First-principles data

| Formula | Space group | Functional | Atomic volume [Å3/atom] |
|---|---|---|---|
| Co4GeSi3 | R3 | DFT (PBEsol) | 10.9 |